Computed values

non-crystalline SiO2 carrying 4.1 OH per nm² of surface, N atom (in C2H6NSn; bonded to 2 C and Sn) of the adsorbed product of the step O-H* + (O)2Sn(NMe2)2* → (O)3Sn(NMe2)* + HNMe2 (earlier: Sn(NMe2)4 binds at O-H and loses NMe2 as HNMe2, then the grafted group loses NMe2 as HNMe2 to another O-H), θ = 0.69 nm⁻² | HSE06 ΔSCF on r2SCAN+rVV10 geometries (remark: not checked against measurements; one small patch, and a learned potential made the glass; the surface is metastable, as it has a lower form; the product may have lower forms) | N 1s BE shift vs. N bonded to 2 C and Sn in Sn(NMe2)4(g) 1.00 eV
beta-Si3N4 in P63/m, interstitial Au, charge -1, atom: N with 3 Si at 1.72 to 1.77 Å, 4.4 Å from the defect | HSE06 ΔSCF on r2SCAN geometries (remark: such values missed their lab check) | N 1s binding energy shift with respect to the corresponding site in the pristine bulk -0.58 eV | N 1s binding energy minus its site-averaged value in the defect-free lattice -0.88 eV
clean CoSi2(111) surface with Si–Co–Si trilayer termination, N atom (in C2CoNO3; bonded to O and Co) of reacted Co(CO)3(NO) (split into C2CoNO3 (on Co and Si) and CO (on Co)), θ = 0.91 nm⁻² | r2SCAN ΔSCF on r2SCAN+rVV10 geometries (remark: not checked against measurements; other products may be lower) | binding-energy shift ΔEb of the N 1s photoemission peak after adding the work function of the surface without adsorbates, taking N attached to O and Co in gas-phase Co(CO)3(NO) as zero -2.78 eV | initial-state part of the N 1s shift (relative to N bonded to O and Co in gaseous Co(CO)3(NO), after adding the adsorbate-free surface's work function) 0.53 eV | final-state (screening) part of the N 1s shift (relative to N bonded to O and Co in gaseous Co(CO)3(NO), after adding the adsorbate-free surface's work function) -3.31 eV
bare monoclinic-phase ZrO2 (-111) substrate, N atom (in C9H24HfN3; bonded to 2 C and Hf, and to Zr of the surface; one of 2 alike) of the adsorbed product of the step Hf(NEtMe)4 → Hf(NEtMe)3* + NEtMe*, θ = 0.75 nm⁻² | PBEsol ΔSCF on r2SCAN+rVV10 geometries (remark: not checked against measurements; the product may have lower forms) | binding-energy offset of the N 1s photoemission line from that of N bonded to one Hf and 2 C in Hf(NMeEt)4 gas 0.16 eV
non-crystalline Al2O3 carrying 7.2 OH per nm² of surface, N atom (in C12H33HfN4; bonded to H, 2 C and Hf; donating an H bond to O) of reacted Hf(NEtMe)4 (turned into C12H33HfN4 (with H from the slab, on O)), θ = 0.45 nm⁻² | PBEsol ΔSCF on r2SCAN+rVV10 geometries (remark: not checked against measurements; one small patch, and a learned potential made the glass; the surface is metastable, as it has a lower form; other products may be lower) | binding-energy offset of the N 1s photoemission line from that of N bonded to one Hf and 2 C in Hf(NMeEt)4 gas 1.77 eV
clean Cu(111) surface, N atom (in C6H16NSi; bonded to 2 C and Si) of reacted SiH3(NiPr2) (split into C6H16NSi (on Cu) and H (on Cu)), θ = 1.14 nm⁻² | r2SCAN ΔSCF on r2SCAN+rVV10 geometries (remark: not checked against measurements; other products may be lower) | chemical shift of the nitrogen 1s binding energy relative to nitrogen bound to 2 C and Si in SiH3(NiPr2) vapour, after adding the work function that the surface has before adsorption -0.93 eV | initial-state part of the N 1s shift (relative to N bonded to 2 C and Si in gaseous SiH3(NiPr2), after adding the adsorbate-free surface's work function) 1.39 eV | final-state (screening) part of the N 1s shift (relative to N bonded to 2 C and Si in gaseous SiH3(NiPr2), after adding the adsorbate-free surface's work function) -2.32 eV
Si3N4 on (1-100)-oriented GaN, N atom (bonded to 1 H at 1.02 Å and 2 Si at 1.69 to 1.71 Å; 5.0 Å into the amorphous Si3N4 from the interface) in a stack | HSE06 ΔSCF (remark: atoms' shifts narrowly missed their lab check; one small model of the interface; includes this model's interface dipole) | core-level shift (CLS) of N 1s from its mean binding energy at interior sites of the GaN 0.07 eV
TiO2(110) (rutile, clean surface), N atom (in C2H6N; bonded to 2 C, and to Ti of the surface) of the adsorbed product of the step SiMe3(NMe2) → SiMe3* + NMe2*, θ = 0.87 nm⁻² | r2SCAN ΔSCF on r2SCAN+rVV10 geometries (remark: not checked against measurements; the product may have lower forms) | XPS chemical shift of N 1s with respect to N bonded to 2 C and one Si in gaseous (dimethylamino)trimethylsilane -0.27 eV | initial-state contribution to the N 1s core-level shift relative to N bonded to 2 C and Si in gas-phase SiMe3(NMe2) 1.97 eV | final-state contribution to the N 1s core-level shift relative to N bonded to 2 C and Si in gas-phase SiMe3(NMe2) -2.24 eV
bare a-InGaZnO4, N atom (in C2H6N; bonded to 2 C, and to Ga of the surface) of reacted Ti(NMe2)4 (split into C6H18N3Ti (on O and Zn) and C2H6N (on Ga)), θ = 0.86 nm⁻² | r2SCAN ΔSCF on r2SCAN+rVV10 geometries (remark: not checked against measurements; one small patch, and a learned potential made the glass; other products may be lower) | N 1s core-level shift (CLS) referenced to N bonded to 2 C and Ti in a free Ti(NMe2)4 molecule 0.85 eV | initial-state part of the N 1s shift (relative to N bonded to 2 C and Ti in gaseous Ti(NMe2)4) 1.59 eV | final-state (screening) part of the N 1s shift (relative to N bonded to 2 C and Ti in gaseous Ti(NMe2)4) -0.74 eV
bare Mo(110), N atom (bonded to N and O, and to 2 Mo of the surface) of intact adsorbed N2O, coverage 0.89 per nm² | r2SCAN ΔSCF on r2SCAN+rVV10 geometries (remark: not checked against measurements; at best metastable, as a reacted form is lower) | core-level N 1s binding-energy shift (relative to N bonded to N and O in gaseous N2O, after adding the adsorbate-free surface's work function) -8.14 eV | initial-state part of the N 1s shift (relative to N bonded to N and O in gaseous N2O, after adding the adsorbate-free surface's work function) -2.44 eV | final-state (screening) part of the N 1s shift (relative to N bonded to N and O in gaseous N2O, after adding the adsorbate-free surface's work function) -5.70 eV
Ru(0001), with a full layer of H in fcc hollows, N atom (in C6H16N, which has no bond to the surface; bonded to H and 3 C) of reacted NEt3 (turned into C6H16N (with H from the slab, with no bond to the surface)), coverage 0.99 per nm² | PBEsol ΔSCF on r2SCAN+rVV10 geometries (remark: not checked against measurements; other products may be lower; the hole is probably overscreened in this small cell; a charge-transfer final state, so the main line may lie higher) | core-level N 1s binding-energy shift (relative to N bonded to 3 C in gaseous NEt3, after adding the adsorbate-free surface's work function) 3.41 eV
Si3N4/Al0.25Ga0.75N (polar faces), N atom (bonded to 1 N at 1.61 Å and 3 Si at 1.74 to 1.99 Å; 1.6 Å from the defect's centre; 4.7 Å into the amorphous Si3N4 from the interface at the metal face (0001) of Al0.25Ga0.75N) at an N dangling bond (backed by two Si) (charge +1; 3.5 Å into the amorphous Si3N4 from the interface at the metal face (0001) of Al0.25Ga0.75N) in a stack | r2SCAN ΔSCF on HSE06 geometries (remark: atoms' shifts narrowly missed their lab check; one small model of the interface) | N 1s BE shift vs. the same atom without the defect 2.73 eV